Relaxed structures from a DFT study of interstitial H near the interface of HfO2 on In-terminated InAs(001)

They can include metastable forms and reference structures, such as a clean host or a free molecule. Learned potentials proposed many of the starting structures, and made any amorphous part.

A periodic cell (As40H3Hf42In48O95, net moment 1 μB), relaxed in HSE06:
228
Lattice="12.2171 0 0 0 12.2171 0 -0.5656 0.4822 28.2393" pbc="T T T"
O 0.896 0.745 0.045
In 12.044 2.76 0.246
In 5.9 3.282 0.214
In 8.61 6.886 0.408
In 9.3 11.887 0.446
In 2.867 0.113 0.738
In 2.735 6.537 0.765
As 10.657 7.962 1.609
As 1.208 4.627 1.718
As 7.377 4.9 1.71
As 10.375 1.608 1.838
As 7.359 10.785 1.782
As 4.571 1.683 1.921
As 4.523 8.029 1.85
As 1.311 10.69 2.024
In 2.899 3.238 3.242
In 11.887 6.214 3.189
In 9.021 9.281 3.24
In 11.993 0.118 3.346
In 8.853 3.279 3.252
In 5.882 6.328 3.342
In 5.974 0.11 3.424
In 2.906 9.28 3.493
As 1.365 1.679 4.771
As 10.436 4.717 4.808
As 4.352 4.774 4.831
As 1.273 7.669 4.797
As 7.463 7.823 4.821
As 7.455 1.716 4.879
As 10.439 10.836 4.857
As 4.428 10.846 4.96
In 12.024 3.162 6.271
In 8.906 6.249 6.324
In 12.033 9.283 6.286
In 2.848 0.187 6.369
In 8.958 0.156 6.399
In 5.875 3.231 6.354
In 2.818 6.262 6.369
In 5.973 9.313 6.424
As 10.433 7.818 7.827
As 1.334 10.806 7.84
As 4.347 1.72 7.903
As 10.532 1.671 7.871
As 1.333 4.667 7.867
As 7.393 4.76 7.891
As 4.39 7.764 7.881
As 7.48 10.833 7.969
In 11.684 5.961 9.108
In 8.958 3.203 9.331
In 2.935 9.367 9.363
In 12.013 12.293 9.379
In 5.866 12.373 9.385
In 2.842 3.206 9.488
In 5.876 6.268 9.461
In 8.981 9.264 9.515
H 0.462 7.243 10.599
As 7.438 1.698 10.814
As 1.272 1.637 10.901
As 10.372 4.745 10.989
As 4.302 4.818 11.008
As 7.399 7.766 11.028
As 10.655 10.688 10.983
As 4.429 10.818 10.973
As 1.563 8.072 11.276
In 8.964 12.267 12.176
In 6.006 3.317 12.326
In 11.95 3.168 12.388
In 2.836 12.359 12.393
In 8.909 6.303 12.625
In 5.96 9.338 12.605
In 2.864 6.287 12.743
In -0.041 9.474 12.902
As 4.508 1.686 13.671
As 10.225 1.69 13.736
As 7.719 10.818 13.919
As 1.233 4.587 14.03
As 7.355 4.689 14.143
As 10.582 7.672 14.183
As 4.331 7.966 14.221
As 1.542 11.13 14.309
In 6.005 12.367 15.13
In 3.098 3.17 15.241
In 11.813 0.456 15.337
In 8.53 2.716 15.511
In 11.509 5.543 15.529
In 5.616 6.088 15.515
In 9.394 9.487 15.679
In 3.248 9.745 15.971
O 11.068 10.81 16.042
O 10.074 4.133 16.135
O 3.921 4.912 16.068
O 5.176 10.829 16.238
O 6.682 1.695 16.454
O 2.718 1.732 16.614
O -0.144 2.007 16.802
H 8.229 9.324 16.935
O 9.428 1.703 17.197
O 1.574 9.274 17.321
O 10.914 8.358 17.596
O 11.783 5.373 17.701
O 5.626 6.335 17.659
O 8.44 6.547 17.669
Hf -0.27 10.115 17.739
Hf 10.708 3.234 17.84
O 4.133 9.075 17.823
Hf 1.458 1.704 18.037
Hf 3.869 5.304 18.078
Hf 5.689 10.377 18.19
Hf 5.843 1.828 18.287
O 4.7 3.375 18.319
O 0.791 11.957 18.308
Hf 10.244 6.729 18.51
O 7.541 11.403 18.536
O 4.916 12.299 18.506
O 2.282 3.933 18.561
O 10.122 10.905 18.62
O 2.297 6.552 18.699
Hf 9.084 0.504 18.811
Hf 7.087 6.817 19.007
O 6.916 8.894 19.002
Hf 2.578 8.692 19.091
O 0.111 3.098 19.212
O 9.746 4.596 19.158
O 7.561 2.039 19.271
Hf 0.773 5.171 19.447
O 2.61 1.316 19.683
O 10.031 2.132 19.653
O 0.465 9.625 19.681
Hf 8.644 9.97 19.73
O 2.9 10.605 19.768
O 9.023 7.789 19.87
O 11.757 6.866 19.983
O 4.356 5.138 20.053
O 7.238 5.086 20.09
Hf 3.483 3.237 20.233
O 4.331 7.931 20.195
Hf 8.467 3.512 20.329
O 5.339 10.47 20.25
O 5.055 1.906 20.429
Hf 1.216 11.506 20.405
Hf 4.235 12.14 20.465
O 11.731 12.535 20.593
O 9.004 11.852 20.747
O 2.14 4.915 20.994
Hf 11.535 2.387 21.114
O 1.834 7.869 21.109
O 10.219 9.542 21.245
Hf -0.063 8.428 21.271
O -0.291 4.545 21.4
Hf 3.457 6.525 21.42
O 6.877 7.317 21.472
Hf 5.612 8.918 21.502
O 7.671 9.774 21.702
O 1.217 2.533 21.847
O 2.637 12.186 21.825
O 5.798 12.359 21.912
O 6.968 3.302 22.032
O 9.722 3.251 21.992
Hf 8.871 7.966 22.017
O 8.874 5.867 22.053
Hf 10.568 11.52 22.092
O 0.391 10.456 22.172
O 3.727 2.916 22.274
Hf 6.898 5.319 22.332
O 4.995 5.628 22.519
Hf 5.507 1.973 22.6
O 11.166 1.178 22.713
O 10.853 7.458 22.655
Hf 10.557 5.106 22.813
O 4.223 8.07 22.782
Hf 1.413 4.475 22.884
Hf 2.321 1.465 23.226
O 5.582 10.115 23.235
Hf 7.145 11.418 23.167
O 2.725 5.897 23.312
O 9.028 12.259 23.423
O 0.079 5.64 23.833
Hf 9.832 1.953 23.992
O 8.602 8.07 23.978
O 4.085 1.066 24.095
O 6.699 1.075 24.087
O 11.082 3.524 24.132
O 10.84 10.633 24.054
O 1.884 3.173 24.322
O 6.863 5.355 24.346
O 1.017 0.432 24.354
Hf 4.517 6.162 24.429
Hf 0.72 10.603 24.38
Hf 4.261 9.265 24.56
O 9.828 5.749 24.683
O 0.378 8.598 24.703
O 2.742 10.591 24.714
Hf 10.588 7.838 24.805
O 8.381 3.031 24.897
O 7.749 10.542 24.967
O 5.755 7.829 25.064
O 3.187 7.663 25.265
O 4.129 4.558 25.418
O 10.635 0.954 25.531
Hf 11.579 4.821 25.717
Hf 7.478 8.587 25.724
Hf 9.605 11.21 25.658
Hf 8.252 4.881 25.883
Hf 7.002 1.828 25.954
O 9.694 9.14 26.04
Hf 3.906 12.259 25.999
Hf 1.344 7.38 26.103
O 5.034 10.442 26.061
O 1.368 5.35 26.183
O 11.529 6.829 26.246
Hf 0.344 1.014 26.297
Hf 2.538 3.684 26.289
O 0.228 11.121 26.327
O 2.426 1.456 26.487
O 0.262 3.134 26.575
O 8.09 6.762 26.62
O 8.221 0.497 26.652
O 5.283 1.254 26.684
O 6.901 3.644 26.969
O 10.03 4.35 26.965
H 2.878 6.717 27.418
O 0.996 8.453 27.748
O 6.92 8.903 27.663
O 10.086 11.176 27.671
O 3.504 11.503 27.861
O 3.388 4.069 27.983
In -0.398 10.03 28.175
In 5.178 10.115 28.211

A periodic cell (As80H5Hf84In96O190, charge +1), relaxed in HSE06:
455
Lattice="12.2171 12.2171 0 -12.2171 12.2171 0 -0.5656 0.4822 28.2393" pbc="T T T"
O -11.327 12.966 0.045
O 0.888 12.967 0.046
In -0.181 2.764 0.241
In -0.179 14.985 0.245
In -6.314 15.508 0.22
In 5.902 15.506 0.218
In -3.615 6.884 0.411
In -3.61 19.102 0.413
In -2.911 11.894 0.454
In 9.302 11.889 0.455
In -9.346 12.343 0.726
In 2.871 12.348 0.723
In 2.734 6.532 0.768
In 2.726 18.75 0.768
As -1.571 7.957 1.618
As -1.568 20.172 1.623
As 1.207 4.627 1.731
As -4.85 4.907 1.729
As 1.202 16.848 1.736
As -4.843 17.122 1.73
As -4.855 10.794 1.787
As 7.362 10.787 1.792
As -7.71 8.027 1.862
As 4.52 8.021 1.865
As -1.838 13.831 1.854
As 10.38 13.826 1.853
As -7.643 13.902 1.926
As 4.569 13.906 1.929
As 1.321 10.714 2.03
As 1.326 22.917 2.026
In -0.335 6.215 3.197
In -3.202 9.285 3.247
In -0.326 18.442 3.218
In 2.898 3.233 3.251
In 9.017 9.278 3.256
In -3.358 15.502 3.272
In 2.891 15.453 3.258
In 8.85 15.494 3.26
In 5.889 6.337 3.369
In -6.244 12.328 3.433
In 5.97 12.327 3.428
In 11.998 12.329 3.355
In -0.215 12.353 3.367
In 5.865 18.551 3.358
In 2.903 9.286 3.495
In 2.895 21.493 3.513
As 1.368 1.673 4.788
As -1.784 4.717 4.821
As 4.351 4.772 4.846
As 1.271 7.675 4.807
As -4.763 7.83 4.833
As 1.349 13.926 4.815
As -1.779 16.939 4.833
As 1.271 19.892 4.835
As 7.485 7.812 4.859
As -1.778 10.841 4.866
As 10.445 10.83 4.871
As -4.763 13.932 4.896
As 7.45 13.931 4.891
As 4.338 16.996 4.851
As -7.79 10.847 4.974
As 4.423 10.847 4.972
In -0.2 3.153 6.277
In -3.322 6.249 6.328
In -0.185 9.292 6.293
In -0.188 15.433 6.341
In -0.206 21.494 6.336
In 2.817 6.264 6.375
In -6.254 9.311 6.445
In 5.974 9.31 6.426
In -9.374 12.393 6.393
In -3.251 12.379 6.416
In 2.843 12.413 6.376
In 8.958 12.366 6.402
In 5.865 15.449 6.359
In -6.338 15.454 6.371
In -3.266 18.473 6.385
In 2.803 18.46 6.416
As -1.79 7.821 7.835
As -1.688 1.664 7.883
As 1.328 4.665 7.876
As 4.39 7.762 7.892
As 1.329 10.814 7.855
As -7.87 13.94 7.918
As -1.686 13.894 7.895
As 4.34 13.943 7.918
As -4.823 16.981 7.91
As 7.387 16.976 7.9
As -1.725 19.989 7.902
As 4.375 19.993 7.902
As 1.352 23.005 7.869
As -4.73 10.83 7.984
As 7.475 10.831 7.979
As 1.271 16.964 7.954
In -0.544 5.957 9.106
In 8.944 15.408 9.332
In 2.939 9.374 9.363
In -0.195 12.311 9.4
In -6.348 12.371 9.399
In 5.866 12.377 9.39
In -3.228 15.459 9.351
In -0.196 24.499 9.377
In 2.835 3.204 9.5
In 5.885 6.276 9.475
In -3.235 9.258 9.533
In 2.819 15.46 9.463
In -0.222 18.526 9.496
In 5.861 18.486 9.458
In -3.214 21.471 9.489
In 2.876 21.511 9.451
H 0.476 7.233 10.603
As -4.765 13.923 10.812
As 7.434 13.912 10.83
As -10.944 13.846 10.912
As 1.274 13.881 10.915
As -1.852 4.741 10.988
As 4.299 4.822 11.017
As -4.828 7.762 11.036
As -1.562 10.694 10.998
As -7.795 10.801 10.963
As 4.431 10.817 10.977
As -1.809 17.01 10.964
As 4.293 17.039 11.012
As -4.799 19.983 11.035
As 1.327 20.049 11.04
As -1.573 22.91 10.982
As 1.563 8.072 11.28
In -3.275 12.259 12.196
In 8.959 12.259 12.192
In -6.228 15.506 12.322
In 5.984 15.529 12.322
In -0.262 3.171 12.382
In -9.384 12.328 12.392
In 2.831 12.366 12.384
In -0.29 15.418 12.386
In -3.311 6.306 12.62
In -6.273 9.342 12.608
In 5.973 9.335 12.599
In -3.289 18.488 12.613
In 2.786 18.558 12.643
In 2.867 6.289 12.744
In -0.022 21.557 12.763
In -0.051 9.462 12.892
As -7.721 13.878 13.672
As -1.993 13.908 13.729
As 4.502 13.894 13.676
As 10.23 13.914 13.731
As -4.498 10.786 13.938
As 7.721 10.803 13.935
As 1.246 4.582 14.027
As 1.243 16.817 14.016
As -4.87 16.896 14.124
As 7.347 16.909 14.128
As -1.637 7.664 14.183
As -7.928 7.952 14.182
As 4.34 7.961 14.218
As -10.717 11.04 14.238
As -1.642 19.876 14.177
As 1.527 11.12 14.29
In -6.212 12.352 15.127
In 6.003 12.36 15.128
In -9.107 15.38 15.244
In 3.087 15.39 15.231
In -0.398 0.428 15.309
In -0.417 12.668 15.334
In -0.685 5.546 15.523
In -3.681 14.942 15.501
In 8.536 14.949 15.502
In -0.692 17.76 15.518
In -6.59 18.298 15.513
In 5.593 18.311 15.491
In -2.806 9.448 15.729
In -2.806 21.672 15.701
In -8.984 9.724 15.953
In 3.239 9.736 15.966
O -1.147 10.801 16.034
O -1.149 23.021 16.038
O -2.122 4.139 16.113
O 3.927 4.912 16.056
O -2.131 16.354 16.119
O 3.921 17.124 16.058
O -7.074 10.823 16.225
O 5.147 10.829 16.228
O -5.531 13.912 16.436
O 6.688 13.919 16.436
O -9.514 13.938 16.601
O 2.705 13.95 16.601
O -0.154 1.979 16.789
O -0.151 14.212 16.799
H -4.019 9.313 16.938
H 8.21 9.314 16.924
O -2.797 13.933 17.187
O 9.414 13.94 17.187
O 1.575 9.275 17.31
O 1.573 21.491 17.309
O 5.63 6.333 17.647
O -1.317 8.362 17.57
O 5.627 18.553 17.635
O -1.315 20.576 17.578
O -0.428 5.382 17.683
O -3.777 6.548 17.656
Hf -0.264 10.123 17.739
O -0.432 17.594 17.687
O -3.781 18.763 17.663
Hf -0.27 22.333 17.737
Hf -1.504 3.233 17.825
O -8.089 9.064 17.809
O 4.131 9.068 17.814
Hf -1.509 15.456 17.832
Hf -10.768 13.909 18.029
Hf 1.456 13.922 18.033
Hf 3.868 5.305 18.07
Hf 3.87 17.522 18.069
Hf -6.54 10.373 18.183
Hf 5.683 10.377 18.186
O -11.427 11.947 18.303
O 0.789 11.953 18.301
Hf -6.373 14.043 18.275
Hf 5.847 14.046 18.276
O -7.517 15.59 18.304
O 4.703 15.593 18.309
O 2.284 3.937 18.55
Hf -1.976 6.73 18.503
O -4.682 11.402 18.521
O 7.538 11.405 18.522
O -7.303 12.299 18.494
O 4.917 12.301 18.496
Hf -1.976 18.945 18.504
O -2.099 10.903 18.605
O 10.118 10.903 18.607
O 2.284 16.149 18.552
O 2.297 6.554 18.689
O 2.296 18.767 18.688
Hf -3.138 12.722 18.8
Hf 9.082 12.722 18.799
Hf -5.132 6.817 18.993
O -5.31 8.893 18.999
O 6.914 8.896 18.995
Hf -5.13 19.036 19.004
O -2.467 4.597 19.139
Hf 2.58 8.69 19.089
O -2.472 16.814 19.147
Hf 2.578 20.906 19.085
O 0.113 3.097 19.196
O 0.111 15.318 19.202
O -4.657 14.255 19.261
O 7.562 14.256 19.263
Hf 0.775 5.171 19.439
Hf 0.775 17.388 19.441
O -2.183 2.131 19.639
O -2.186 14.348 19.642
O 0.465 9.621 19.673
Hf -3.58 9.972 19.723
Hf 8.64 9.972 19.724
O -9.607 13.536 19.674
O 2.612 13.535 19.676
O 0.465 21.834 19.674
O -9.318 10.605 19.756
O 2.899 10.608 19.757
O -3.198 7.79 19.86
O -3.197 20.006 19.864
O 4.358 5.139 20.041
O -0.462 6.868 19.971
O 4.359 17.358 20.042
O -0.463 19.082 19.974
O -4.975 5.088 20.078
O -4.977 17.304 20.085
O -7.89 7.934 20.189
O 4.329 7.935 20.191
O -6.881 10.472 20.241
O 5.337 10.472 20.243
Hf -8.732 15.452 20.222
Hf 3.488 15.454 20.224
Hf -3.751 15.728 20.321
Hf 8.47 15.731 20.317
Hf -11.003 11.496 20.407
Hf 1.216 11.501 20.407
O -7.159 14.123 20.417
O 5.06 14.123 20.419
Hf -7.984 12.143 20.457
Hf 4.235 12.144 20.459
O -0.484 12.534 20.588
O 11.735 12.534 20.587
O -3.211 11.854 20.73
O 9.007 11.855 20.73
O 2.142 4.913 20.985
O 2.143 17.128 20.987
Hf -0.682 2.384 21.106
O 1.832 7.866 21.103
Hf -0.684 14.602 21.108
O 1.831 20.08 21.104
O -2 9.541 21.236
O -2 21.759 21.238
Hf -0.065 8.425 21.267
Hf -0.065 20.64 21.268
O -0.291 4.546 21.39
Hf 3.459 6.524 21.416
O -0.291 16.763 21.395
Hf 3.459 18.741 21.416
O -5.342 7.317 21.469
Hf -6.606 8.919 21.497
Hf 5.611 8.921 21.502
O -5.343 19.536 21.469
O -4.548 9.776 21.695
O 7.669 9.778 21.698
O 1.214 2.532 21.843
O -9.581 12.184 21.818
O 2.638 12.184 21.82
O 1.213 14.747 21.846
O -6.424 12.36 21.91
O 5.794 12.36 21.912
O -2.495 3.251 21.981
O -3.341 5.868 22.047
Hf -3.348 7.967 22.013
O -5.248 15.518 22.027
O -2.496 15.468 21.983
O 6.97 15.519 22.024
Hf -3.348 20.185 22.015
Hf -1.653 11.519 22.087
Hf 10.564 11.519 22.087
O -3.343 18.087 22.051
O 0.389 10.453 22.168
O 0.388 22.668 22.168
Hf -5.317 5.318 22.328
O -8.492 15.128 22.264
O 3.727 15.127 22.266
Hf -5.317 17.535 22.331
O -7.222 17.842 22.515
O 4.995 17.84 22.515
Hf -6.71 14.19 22.597
Hf 5.509 14.191 22.597
O -1.053 1.177 22.706
O -1.364 7.459 22.652
O -1.055 13.393 22.707
O -1.365 19.676 22.654
Hf -1.66 5.104 22.808
O -7.994 8.067 22.778
O 4.223 8.068 22.78
Hf -1.661 17.322 22.81
Hf 1.415 4.472 22.878
Hf 1.414 16.689 22.879
O -6.638 10.112 23.232
O 5.578 10.113 23.235
Hf -5.079 11.419 23.173
Hf 7.139 11.42 23.175
Hf -9.898 13.68 23.222
Hf 2.32 13.68 23.224
O 2.725 5.895 23.305
O 2.724 18.112 23.306
O -3.194 12.258 23.41
O 9.023 12.26 23.409
O 0.079 5.635 23.827
O 0.078 17.852 23.829
O -3.617 8.072 23.974
Hf -2.39 14.167 23.987
Hf 9.828 14.168 23.986
O -3.618 20.289 23.977
O -1.14 3.523 24.128
O -1.381 10.634 24.053
O -8.136 13.283 24.094
O -5.521 13.292 24.089
O 4.082 13.283 24.097
O 6.697 13.293 24.09
O -1.14 15.739 24.129
O -1.381 22.853 24.052
O 1.885 3.172 24.319
O -5.349 5.353 24.341
O 1.886 15.389 24.32
O -5.353 17.57 24.344
Hf 4.516 6.162 24.425
Hf 0.715 10.604 24.383
O -11.201 12.649 24.354
O 1.016 12.65 24.355
Hf 4.514 18.378 24.424
Hf 0.715 22.82 24.383
Hf -7.959 9.263 24.558
Hf 4.257 9.263 24.561
O -2.389 5.749 24.68
O 0.376 8.599 24.707
O -9.48 10.588 24.712
O 2.738 10.589 24.714
O -2.391 17.965 24.682
O 0.375 20.815 24.705
Hf -1.632 7.839 24.803
Hf -1.632 20.055 24.805
O -3.838 15.246 24.899
O 8.381 15.245 24.899
O -4.47 10.544 24.971
O 7.748 10.545 24.972
O -6.463 7.827 25.061
O 5.753 7.828 25.064
O 3.184 7.66 25.266
O 3.184 19.877 25.264
O -8.09 16.773 25.413
O 4.128 16.774 25.414
O -1.587 13.168 25.527
O 10.631 13.169 25.527
Hf -0.636 4.82 25.712
Hf -4.743 8.586 25.724
Hf 7.474 8.586 25.726
Hf -2.613 11.208 25.664
Hf 9.605 11.209 25.665
Hf -0.637 17.036 25.713
Hf -3.964 4.88 25.88
Hf -3.965 17.097 25.882
O -2.528 9.138 26.041
Hf -8.312 12.256 25.996
Hf 3.906 12.256 25.998
Hf -5.216 14.045 25.958
Hf 7.002 14.045 25.959
O -2.526 21.355 26.043
Hf 1.341 7.382 26.107
O -7.187 10.439 26.06
O 5.031 10.439 26.062
Hf 1.341 19.598 26.105
O 1.369 5.351 26.182
O -0.688 6.828 26.243
O 1.369 17.567 26.182
O -0.689 19.044 26.244
Hf 2.539 3.684 26.287
O 0.224 11.123 26.33
Hf -11.877 13.232 26.296
Hf 0.339 13.233 26.296
Hf 2.539 15.901 26.287
O 0.22 23.339 26.328
O -9.794 13.668 26.495
O 2.424 13.668 26.497
O 0.263 3.135 26.573
O -4.131 6.76 26.623
O 0.263 15.352 26.575
O -4.13 18.978 26.624
O -3.996 12.714 26.66
O 8.221 12.714 26.661
O -6.936 13.468 26.681
O 5.282 13.469 26.684
O -2.183 4.348 26.966
O -5.315 15.861 26.975
O 6.902 15.862 26.974
O -2.184 16.566 26.967
H 2.88 6.716 27.424
H 2.877 18.933 27.425
O -5.306 8.9 27.665
O 6.913 8.9 27.667
O -2.13 11.173 27.679
O 10.086 11.174 27.68
O 0.993 8.453 27.758
O 0.99 20.67 27.753
O -8.709 11.503 27.864
O 3.509 11.502 27.866
O -8.824 16.283 27.98
O 3.392 16.282 27.98
In -0.393 10.037 28.187
In -7.041 10.115 28.216
In 5.178 10.116 28.218
In -0.398 22.248 28.187
